Ti2Ge (space group I4/mmm) | DFT-LDA | DOS within ~0.4 eV of E_F: 0.957 states/eV per atom
SnGeSi2O8 (space group P-4) | r2SCAN+D3(BJ)-ATM | calculated maximum bandgap in the neighbourhood of the Fermi energy: 4.470 eV | calculated occupied-unoccupied gap: 4.470 eV
Bi2AgO3F (space group P2_1/m) | SevenNet-l3i5+D3(BJ) (machine-learned potential) | lowest zone-centre optic mode frequency (negative when imaginary): 35.12 cm-1
Ag7Au2 (space group P-62m) | HSE | calculated band gap: 0.00 eV
K2TlPO4 (space group Imm2) | GGA-PBEsol | cell volume per atom: 17.1 Å3/atom
CoNbTa (space group Fmmm), (110) surface, 6.4-Å-thick slab | HSE (remark: doubtful: it includes the strain energy of another functional's geometry) | specific surface energy: 2.95 J/m2
NaCsPo (space group P4/nmm), (100) surface, 8.0-Å-thick slab | r²SCAN | specific surface energy: 0.29 J/m2
FeAs4 (space group C2/m), (001) surface, 9.3-Å-thick slab | optPBE-vdW | specific surface energy: 1.17 J/m2
Ga6ScMg (space group P4/mmm), substitutional Pb impurity at the Ga site (site 1 of 2), 1 out of 24 | GGA-PBEsol | DOS within ~0.4 eV of E_F: 0.414 states/eV per atom
Rh4InLiO8 (space group F-43m), neutral O vacancy (next to 1 In and 3 Rh), 28-atom host supercell | r²SCAN | average outward relaxation of the first-neighbor shell around the defect: -0.197 Å | largest displacement of a host atom: 0.473 Å
V2WNbS8 (space group Pmm2), neutral native Nb interstitial, 24 atoms per supercell, pure elements as reference | PET-OMat-S (machine-learned potential) (remark: doubtful: it includes the strain energy of another functional's geometry) | defect formation enthalpy ΔH_f: -1.24 eV
Ga2ZnY3, slab model of the (110) surface, ~10 Å thick, outermost Ga replaced by Al | HSE | calculated band gap: 0.00 eV
In8P7As (space group Pmmm), neutral In vacancy (site 3 of 4), 32-atom cell | r2SCAN+SOC | DOS within ~0.4 eV of E_F: 0.486 states/eV per atom
La3Sb2S (space group P-3m1), (10-10) surface, 15.3-Å-thick slab | r²SCAN | specific surface energy: 1.29 J/m2
LiO2Cl (space group P4_2/ncm), free-standing 2D crystal, 3 ML | r²SCAN | valence band maximum below the vacuum level: 4.94 eV
SnNi8Sc3 (space group Cm) | r2SCAN+rVV10 | DOS within ~0.4 eV of E_F: 0.824 states/eV per atom